When Na3HClF (C2/m, #12) is calculated with SevenNet-l3i5 (machine-learned potential) (remark: doubtful: the cell and its end members may not have kept one structure), the energy of mixing ΔE_mix (reference states: Na3HF2 and Na3HCl2, both in space group P-3m1) is 51.32 meV atom⁻¹.